Computed values

compound & system & method & remark & result \\
\hline
(2×1)-reconstructed Si(100) surface with each dimer atom capped by a single H & band of the antisymmetric N-C stretch of CH3 bonded to N (mixed with the rock of CH3 bonded to N; one mode per cell) at the reacting site after the step Si-H* + Mo(NtBu)2(NMe2)2 → Si-Mo(NtBu)2(NMe2)* + HNMe2, 1.2 nm² cell & DFT-PBEsol & not checked against measurements; the product may have lower forms; rough, from few k-points & absolute IR intensity A per cell (E ∥ surface, both directions summed) 0.1 km/mol \\
hydroxylated α-cristobalite SiO$_{2}$(101) (single silanols, 4.9 OH/nm²) & band of the O-H stretch of hydrogen-bonded OH bonded to Si (the higher in wavenumber of 2 such; one mode per cell) at the reacting site after the step Hf-O-H* + ZnEt2 → Hf-O-ZnEt* + C2H6 (earlier: HfCl4 binds at O-H and loses Cl as HCl, then H2O replaces the grafted group's Cl with OH, releasing HCl (three times)), 1.6 nm² cell & r2SCAN+rVV10 & not checked against measurements; the product may have lower forms & out-of-plane IR intensity per cell 140 km/mol \\